DFT results

* TiNbO₄ (titanium niobium oxide) (I4̄m2), +4.5% shear strain between [100] and [001]: r2SCAN magnetization M 0.13 Bohr magnetons per atom